{"formula": "4H-SiC", "sg": "P63mc", "case": "interstitial Au, net spin 1 μB at charge 0 and 0 μB at charge -1, in a metastable form at charge 0", "xc": "hybrid DFT (HSE06)", "remark": "one charge is never the lowest (negative U); such values missed their lab check", "full width at half maximum of the emission band at 0 K for electron capture at charge 0 [eV]": 0.34, "PL FWHM (0 K, hole capture, initial charge -1) [eV]": 0.37}
{"formula": "baddeleyite-type hafnium dioxide", "case": "hafnium self-interstitial, μ_tot(q = 0) = 0 μB, μ_tot(q = -1) = 1 μB", "xc": "HISS", "remark": "a lower electronic state was found; the host also self-traps holes; such values missed their lab check", "PL FWHM (0 K, hole capture, initial charge -1) [eV]": 0.39}